When Hg2K3O6Sb [C2/m, #12] is calculated with r2SCAN shifted to the HSE06 gap, the refractive index in the long-wavelength limit is 1.95, the ε_∞ is 3.82, the 589 nm refractive index is 2.01, the optical anisotropy Δn in the long-wavelength limit is 0.227, the Δn at 589 nm is 0.256 and the reciprocal dispersive power is 21.
When B4HfIr3 [P6_3/m, #176] is calculated with r2SCAN meta-GGA, the spectral position of the reflectivity minimum is 440 nm and the reflectance at the dip is 45 %.
When AsCr2 [P4/nmm, #129] is calculated with r2SCAN meta-GGA, the 400–700 nm absorption cross section per volume of a sphere in water in the small-particle limit is 14 μm²/μm³ and the 700–1350 nm absorption cross section per volume of a sphere in water in the small-particle limit is 6.5 μm²/μm³.
When C3HfNb2 [P-3m1, #164] is calculated with r2SCAN meta-GGA, the reflectivity at 450 nm is 33 %, the reflectivity at 550 nm is 31 %, the reflectivity at 633 nm is 41 % and the reflectivity at 650 nm is 44 %.